r2SCAN+rVV10 gives Ru on Ga's site in GaAlSb2 [P-4m2] (an ordered alloy) (remark: this charge state isn't settled) a Q_Bader(Ru), q = -1 of -0.26 e.